indium(III) arsenide, copper in an interstitial position, charge +1, no free-carrier scattering, 1e20 defects/cm³ by PBEsol (partly with r2SCAN force constants) + T-matrix and Boltzmann transport (remark: the same calculation in r2SCAN missed its lab check on dopants that give free carriers; the defect's scattering is probably a little low; the host's gap nearly or wholly closes in this functional) → κL (300 K, boundary MFP 20 nm) 2.56 W m-1 K-1, κL (300 K, boundary MFP 100 nm) 4.79 W m-1 K-1, κL (300 K, boundary MFP 1000 nm) 8.59 W m-1 K-1
C (space group Fd-3m), Pt on C's site, charge -1, 3 unpaired electrons, no free-carrier scattering by PBEsol (partly with r2SCAN force constants) + T-matrix and Boltzmann transport (remark: the same calculation in r2SCAN missed its lab check on dopants that give free carriers; leaves out scattering by the defect's spin or reorientation; from a small supercell, whose images affect the defect strongly) → κL at room temperature with 1 × 10¹⁷ defects/cm³ 2280 W m-1 K-1, phonon thermal conductivity at room temperature and a defect density of 1 × 10¹⁸ cm⁻³ 2120 W m-1 K-1, phononic thermal conductivity at room temperature with 1 × 10¹⁹ defects per cubic centimetre 1430 W m-1 K-1, 300 K lattice thermal conductivity at a defect density of 1E20 cm-3 444 W m-1 K-1
boron nitride (space group F-43m), B vacancy, charge -3, no free-carrier scattering, 1e20 defects/cm³ by PBEsol (partly with r2SCAN force constants) + T-matrix and Boltzmann transport (remark: the same calculation in r2SCAN missed its lab check on dopants that give free carriers; the defect's scattering is probably a little low; a lower structure may have been missed; this charge state may not be the stable one) → κL (300 K, boundary MFP 20 nm) 55.6 W m-1 K-1, κL (300 K, boundary MFP 100 nm) 136 W m-1 K-1, κL (300 K, boundary MFP 1000 nm) 277 W m-1 K-1
wurtzite InN (space group P63mc), P on N's site, neutral, 1e20 defects/cm³, averaged over directions by PBEsol (partly with r2SCAN force constants) + T-matrix and Boltzmann transport (remark: the same calculation in r2SCAN missed its lab check; the host's gap nearly or wholly closes in this functional) → κL (300 K, boundary MFP 20 nm) 9.83 W m-1 K-1, κL (300 K, boundary MFP 100 nm) 22.1 W m-1 K-1, κL (300 K, boundary MFP 1000 nm) 42.5 W m-1 K-1
3C-silicon carbide, substitutional sulfur on the carbon site, charge +2, no free-carrier scattering, 1e20 defects/cm³ by PBEsol (partly with r2SCAN force constants) + T-matrix and Boltzmann transport (remark: the same calculation in r2SCAN missed its lab check on dopants that give free carriers; the defect's scattering is probably a little low; may not be converged in the phonon mesh) → phonon thermal conductivity at room temperature with defect-induced force-constant changes but no mass difference 345 W m-1 K-1
B3 aluminium phosphide, substitutional cobalt on the aluminum site, charge -1, 3 unpaired electrons, no free-carrier scattering, 1e20 defects/cm³ by PBEsol (partly with r2SCAN force constants) + T-matrix and Boltzmann transport (remark: the same calculation in r2SCAN missed its lab check on dopants that give free carriers; leaves out scattering by the defect's spin or reorientation) → phonon thermal conductivity at room temperature with the defect's mass mismatch but unchanged force constants 60.5 W m-1 K-1
indium(III) phosphide, substitutional niobium on the indium site, neutral, 2 unpaired electrons, 1e20 defects/cm³ by HSE06 (partly with r2SCAN force constants) + T-matrix and Boltzmann transport (remark: the same calculation in r2SCAN missed its lab check; leaves out scattering by the defect's spin or reorientation; from a small supercell, whose images affect the defect strongly) → phonon thermal conductivity at room temperature with the defect's mass mismatch but unchanged force constants 63.5 W m-1 K-1, phonon thermal conductivity at room temperature with defect-induced force-constant changes but no mass difference 49.3 W m-1 K-1
beta-gallium(III) oxide (space group C2/m), substitutional zinc on the gallium site, tetrahedral Ga site, charge -1, no free-carrier scattering, 1e20 defects/cm³, axes b < c < a by r2SCAN + T-matrix and Boltzmann transport (remark: this method missed its lab check on dopants that give free carriers; the defect's scattering is probably a little low) → lattice thermal conductivity κ_lat in the [100] direction at room temperature 13.7 W m-1 K-1, b-axis lattice thermal conductivity κ_lat at room temperature 21.9 W m-1 K-1, lattice thermal conductivity perpendicular to the ab plane at room temperature 17.6 W m-1 K-1